First-principles data

Crystal  Space group  Method  Refractive index at 589 nm (along a)  Refractive index at 589 nm (along b)  Refractive index at 589 nm (along c)
Tl$_2$PtS$_2$  Pbam, No. 55  r²SCAN shifted to the HSE06 gap  4.06  3.93  5.04
strontium germanate (SrGeO$_3$)  P2$_1$2$_1$2$_1$, No. 19  r²SCAN shifted to the HSE06 gap  1.72  1.76  1.75